a single Al adatom on Ir(111) under 3% of biaxial tension by transition-state theory on r²SCAN+rVV10 (remark: not checked against measurements; the program warned about an electronic state) => rate per path of hopping in the easiest direction (25 °C) 4e+06 s⁻¹, rate per path of hopping in the easiest direction (100 °C) 6.7e+07 s⁻¹, rate per path of hopping in the easiest direction (250 °C) 1.7e+09 s⁻¹, rate per path of hopping in the easiest direction (400 °C) 1e+10 s⁻¹
a single Mn adatom on Hf(0001) by transition-state theory on RPBE with PBEsol's prefactor (remark: the same calculation in r2SCAN+rVV10 missed its lab check on barriers; the adatom is metastable, as it's lower once it enters or rearranges the surface; the slab's magnetism may be an artefact; only a scale, as the barrier is under 3 kT) => rate per path of hopping in the easiest direction (100 °C) 1.5e+11 s⁻¹, rate per path of hopping in the easiest direction (250 °C) 2.9e+11 s⁻¹, rate per path of hopping in the easiest direction (400 °C) 4.4e+11 s⁻¹